First-principles data

Within r²SCAN+rVV10, PuAg₂Cs₂Se₄ [C2/m] is found to have an E above hull of 0.0 meV per atom, an E_coh of 3.68 eV per atom, a ρ of 6.52 g/cm3 and a formation energy with SOC of -1.193 eV per atom.
Zr₂NiS₄ [Cm] was studied in r²SCAN, where its E above hull equals 0.0 meV per atom, its E_coh equals 5.55 eV per atom and its ρ equals 4.53 g/cm3.